Calculated properties

[r2SCAN+rVV10] α-cristobalite SiO2(101) surface with 4.9 single silanol groups per nm², band of the rock of CH3 bonded to N (mixed with the antisymmetric N-C stretch of CH3 bonded to N; the 2nd highest in wavenumber of 3 such; 8 modes per cell) at the reacting site after the step Zn-O-H* + Hf(NMe2)4 → Zn-O-Hf(NMe2)3* + HNMe2 (earlier: ZnMe2 binds at O-H and loses Me as CH4, then H2O replaces the grafted group's Me with OH, releasing CH4), cell area 1.6 nm² (remark: such values missed their lab check in r2SCAN+rVV10; the product may have lower forms): min. harmonic freq. in the band = 1079 cm^-1, harmonic vibrational frequency of the band's highest mode = 1169 cm^-1, harmonic frequency (E ⊥ surface) = 1086 cm^-1, harmonic vibrational frequency (E ∥ surface) = 1138 cm^-1
[HSE06 on r2SCAN+rVV10 geometries] layered hexagonal phase of ZnO with silicon on 4.17% of the cation sites and a compensating cation-vacancy concentration of 4.17% of those sites, constrained to stay flat, no applied stress, one SQS realization with cell contents Zn44Si2O48 (remark: not checked against measurements): VBO vs. wurtzite phase, anion-site alignment = -0.16 eV, conduction band minimum relative to that of the wurtzite phase, anion-aligned = 0.01 eV